First-principles data

DFT (PBEsol) gives GaAlSbAs (space group I212121) an E_f of -0.23 eV atom⁻¹.
PBE+D3(BJ) gives a nanosheet of ZrBr (zirconium monobromide) (space group R3̄m) (1 layer) an E_f of -1.12 eV atom⁻¹.
DFT (PBE) predicts that ordered Hf₀.₅Zr₀.₅Au₂ (space group C2/m) (remark: doubtful: it includes the strain energy of another functional's geometry) has an E_f of -0.55 eV atom⁻¹.
PET-MAD-S 1.6 (machine-learned potential) predicts that Ba₄Y₂ScInSe₁₀ (space group Cm) has an E_f of -2.10 eV atom⁻¹.
PET-OMat-S (machine-learned potential) gives CsKNaAlH₆ (space group F4̄3m) an E_f of -0.25 eV atom⁻¹.
DFT (PBE) predicts that Pt₆CoNiSi₈ (space group Cm) (remark: doubtful: it includes the strain energy of another functional's geometry) has an E_f of -0.63 eV atom⁻¹.
PET-OMat-S (machine-learned potential) predicts that antifluorite sodium telluride has an E_f of -0.95 eV atom⁻¹. As measured, it has a formation enthalpy of -84 kcal/mol (298 K).
MACE-MPA-0 (machine-learned potential) predicts that SiCO₄ (space group Cc) has an E_f of -1.96 eV atom⁻¹.